First-principles data

[HSE06 ΔSCF on r²SCAN+rVV10 geometries] amorphous HfO2 with 6.7 OH groups/nm², surface Hf atom (bonded to 6 O, and to C of the adsorbate; 1.4 Å below the adsorbate-free surface's top heavy atom) beside intact adsorbed AlMe3, surface coverage 0.84 nm⁻² (remark: its lab check passed, but had no case like this; one small patch, and a learned potential made the glass; its calibration, in a metal, may not carry over; a bond of the surface opens; less sure for a transition metal in a compound): Hf 4f7/2 core-electron binding energy (CEBE) from the adsorbate-free substrate's vacuum level on a scale anchored to one measured line = 21.43 eV
[HSE06 ΔSCF on r²SCAN+rVV10 geometries] SiO2(101) (α-cristobalite, single SiOH: 4.9 nm⁻²), Hf atom (in C12H15HfO; bonded to O and 10 C, and to O of the surface) of the adsorbed product of the step O-Hf(MeCp)2(OMe)* + H2O → O-Hf(MeCp)2(OH)* + MeOH (earlier: Hf(MeCp)2Me(OMe) binds at O-H and loses Me as CH4), surface coverage 0.61 nm⁻² (remark: its lab check passed, but had no case like this; its calibration, in a metal, may not carry over; the product may have lower forms; less sure for a transition metal in a compound): Hf 4f7/2 core-electron binding energy (CEBE) from the adsorbate-free substrate's vacuum level on a scale anchored to one measured line = 21.84 eV